A surface Mo atom (bonded to 10 Mo, and to N of the adsorbate; 0.1 Å above the adsorbate-free surface's top heavy atom; one of 2 alike) beside intact adsorbed N2 on bare Mo(110) (coverage 0.89 per nm²) was studied in r²SCAN+rVV10, where its shortest Mo–Mo bond length equals 2.66 Å, its maximum bond distance r_max(Mo–Mo) equals 3.19 Å and its surface–adsorbate Mo–N bond length equals 2.06 Å.